Computed values

an O vacancy in amorphous InGaZnO4 (cooled at 270 K/ps), 168-atom sample no. 1, Fermi level at the conduction band minimum, against ½O2
functional: DD-PBE0
remark: a learned potential made the glass; not checked against measurements; the highest saddle's energy is only estimated; corrected for the glass's own relaxation
combined formation (lowest) and long-range migration energy, E_f + E_b, in the +2 charge state: 4.80 eV